Computed values

Ni₂TaTe₃, Ni-site Mn (MnNi) (9-fold site) in a sheet, 1 out of 12 | GGA-PBEsol | ΔE_sub 0.95 eV
BaAl2S4 in P4/nbm, (100) surface, 7.7 Å film | HISS+SOC (remark: doubtful: it includes the strain energy of another functional's geometry) | surface formation energy 0.24 J/m2
AuNi3Sn3 in Cm, (010) surface, 4.0 Å film | HSE (remark: doubtful: it includes the strain energy of another functional's geometry) | surface formation energy 1.18 J/m2
ordered Mg₀.₂₅Zn₀.₇₅Pt in I4/mmm, no. 139, Zn-site Sn (SnZn) (next to 4 Mg and 8 Pt), 1 out of 15 | MS-B86bl (remark: doubtful: it includes the strain energy of another functional's geometry) | ΔE_sub 0.04 eV